Calculated properties

methylated silica glass (SiCOH) with three Si atoms per methyl group (simulation cell Si30C10O55H30), one H2 molecule, energetically preferred site in one glass model, centered 2.37 Å from the nearest atom of the unperturbed network, closest approach H–H at 2.55 Å | r²SCAN+rVV10 (remark: not checked against measurements; the glass is a bond-switching model) | solution energy (relative to the free gas, negative if bound): -0.11 eV | zero-point energy correction to the solution energy: 0.06 eV